Calculations on C2SnTa4Te (P-6m2) with DFT-r2SCAN yield a formation energy of -0.3 eV/atom. With HSE06+D3(BJ), we obtain for Hf2Te6Ti (C2/m) a density of states within about 0.2 eV of the Fermi level of 0.172 states/eV per atom. Calculations on As3Fe5Sb (Imm2) (+6.75% shear strain between [001] and [100]) with DFT-r2SCAN yield a net magnetic moment of 1.5 μB/atom. With vdW-DF-C09, we obtain for CuRuW (I4mm) (-2% biaxial strain in the (110) plane) a calculated band gap of 0.0 eV. Calculations on scandium disilicide (ScSi2) (Cmcm) (+3% shear strain between [010] and [100]) with DFT-r2SCAN yield a mean distance to the nearest neighbour of 2.562 Å, a shortest distance from Sc to its first shell of neighbours of 2.720 Å and a longest distance from Sc to its first shell of neighbours of 2.969 Å. With DFT-r2SCAN, we obtain for C3HfTiW2 (Cm) (on the lattice of TiNbW2C3) a mean distance to the nearest neighbour of 2.114 Å and a mean distance from the Hf site to its 5 nearest neighbours of 2.227 Å. Calculations on Pt3Rh (Pm-3m) (-1.2% biaxial strain in the (001) plane) with HISS yield a calculated band gap of 0.0 eV. Calculations on AgInSe2 (R-3m) with DFT-PBEsol yield a density of states within about 0.4 eV of the Fermi level of 0.346 states/eV per atom.